[TASK on r2SCAN geometries] β-Ga2O3:H (C2/m) with [H] = 1.6×10²¹ cm⁻³ (2.78% of the O sites), dopants: neutral and periodic, site neighbors: 3 Ga (1 tetrahedral), lattice: undoped r2SCAN, site symmetry: m, SOC: off (remark: not checked against measurements; another form is close in energy, and other methods may prefer it): electron–dopant scattering potential (rms matrix element × cell volume) for states 0.67 Å⁻¹ apart and 1.21 eV from the band edge = 170 eV Å³
[r2SCAN + transition-state theory] V_O defect in amorphous InGaZnO4 with a low density of 4.75 g/cm³, structure 8, 168 atoms per cell (remark: a learned potential made the glass; not checked against measurements; corrected for the glass's own relaxation; a lower path may be missing): lg(D / cm² s⁻¹) at 100 °C, Fermi level at EC, with trapping at charge 0 = -23.1, lg(D / cm² s⁻¹) at 200 °C, Fermi level at EC, with trapping at charge 0 = -18.7, lg(D / cm² s⁻¹) at 300 °C, Fermi level at EC, with trapping at charge 0 = -15.9, lg(D / cm² s⁻¹) at 400 °C, Fermi level at EC, with trapping at charge 0 = -13.8
[r2SCAN molecular dynamics] F/W(110) at a coverage of 1.2 atoms/nm², recoil ejection of F from the surface, T = 0 K, cell area A = 0.85 nm², E_recoil = 5.294 eV, outward and ⊥ surface, outermost F bound to 2 substrate W atoms, single trajectory (remark: the fragment may still share charge with the slab where its flight was stopped): kinetic energy of F along the surface normal at t = 7.59 fs = 4.30 eV, kinetic energy of F along the surface normal at t = 16.44 fs = 2.90 eV, kinetic energy of F along the surface normal at t = 25.37 fs = 2.01 eV, kinetic energy of F along the surface normal at t = 38.54 fs = 1.28 eV, kinetic energy of F along the surface normal at t = 54.14 fs = 1.04 eV
[r²SCAN] C impurity in the Σ27 (115)/[1-10] symmetrical tilt grain boundary of fcc Cu, one solute per 1.00 nm² of boundary area (remark: not checked against measurements; the fracture surfaces are metastable): FS segregation energy with the solute in its most stable site on either fracture surface, interstitial site in bulk Cu as zero (negative = bound) = -1.08 eV